Computed values

We ran r²SCAN+rVV10 with HSE06 band edges on the MgO(100)/HfSe3(001) interface and found that its valence offset (film less substrate) is -0.781 eV and its conduction offset (film less substrate) is 5.09 eV. When the InGaN2(100) [wurtzite (11-20)]/BaCu2O2(001) interface, fit 2 is calculated with r²SCAN+rVV10 with HSE06 band edges, the valence offset (film less substrate) is 0.338 eV and the conduction offset (film less substrate) is -0.652 eV. We ran r²SCAN+rVV10 with HSE06 band edges on R-3m NaLuS2(10-14) on P31c Si3N4(10-10) and found that its valence offset (film less substrate) is 0.786 eV and its conduction offset (film less substrate) is -2.11 eV. When the AgAlTe2(110)/BaF2(110) interface is calculated with r²SCAN+rVV10 with HSE06 band edges, the valence offset (film less substrate) is 4.82 eV and the conduction offset (film less substrate) is -2.05 eV. We ran r²SCAN+rVV10 with HSE06 band edges on the BP(110)/GdScO3(100) interface (remark: 4f levels left out) and found that its valence offset (film less substrate) is 3.09 eV and its conduction offset (film less substrate) is -1.24 eV. When the V2O5(001)/MgTe2O5(010) interface is calculated with r²SCAN+rVV10 with HSE06 band edges, the valence offset (film less substrate) is -2.14 eV and the conduction offset (film less substrate) is -2.58 eV. We ran r²SCAN+rVV10 with HSE06 band edges on the MgAl2Se4(0001)/WSe2(0001) interface, fit 2 and found that its valence offset (film less substrate) is -0.213 eV and its conduction offset (film less substrate) is 0.330 eV. When Imma Zn2SnO4(010) [spinel (110)] on Pm-3m BaSnO3(110) is calculated with r²SCAN+rVV10 with HSE06 band edges, the valence offset (film less substrate) is 0.0310 eV and the conduction offset (film less substrate) is 0.262 eV. We ran r²SCAN+rVV10 with HSE06 band edges on the RbO(011)/ZnSiN2(100) interface and found that its valence offset (film less substrate) is 2.26 eV and its conduction offset (film less substrate) is 0.875 eV. When the Bi2OS2(001)/Mg3P2(100) interface is calculated with r²SCAN+rVV10 with HSE06 band edges, the valence offset (film less substrate) is -0.723 eV and the conduction offset (film less substrate) is -2.01 eV. When R-3m RbPrSe2(10-14) on Cmcm DyCl3(010), fit 2 is calculated with r²SCAN+rVV10 with HSE06 band edges (remark: 4f levels left out), the valence offset (film less substrate) is 3.64 eV and the conduction offset (film less substrate) is 1.37 eV. When the Cu2HgSiS4(010)/CaPtO3(010) interface is calculated with r²SCAN+rVV10 with HSE06 band edges, the valence offset (film less substrate) is -0.0382 eV and the conduction offset (film less substrate) is -1.51 eV. When the YAlO3(100)/Rb2SnCl6(110) interface is calculated with r²SCAN+rVV10 with HSE06 band edges, the valence offset (film less substrate) is 0.447 eV and the conduction offset (film less substrate) is 4.03 eV. When the CaZrO3(010)/cubic ZnS(110) interface is calculated with r²SCAN+rVV10 with HSE06 band edges, the valence offset (film less substrate) is -1.73 eV and the conduction offset (film less substrate) is 0.495 eV. We ran r²SCAN+rVV10 with HSE06 band edges on the La2Zr2O7(110)/Ge(110) interface and found that its valence offset (film less substrate) is -3.83 eV and its conduction offset (film less substrate) is 1.05 eV. We ran r²SCAN+rVV10 with HSE06 band edges on P42/nmc Zn3P2(100) on Pnma MoO3(100) and found that its valence offset (film less substrate) is 2.80 eV and its conduction offset (film less substrate) is 0.769 eV.